## V_O+F near the 4H-SiC(11$\bar{2}$0)/SiO$_{2}$ interface, 0.6 Å into the amorphous SiO2 from interface 1
r2SCAN results
remark: one site in one model; shallow levels aren't counted
equilibrium charge state for E$_{F}$ = E$_{VBM}$ of 4H-SiC: 1 e
q(E$_{F}$ = E$_{C}$), 4H-SiC: -1 e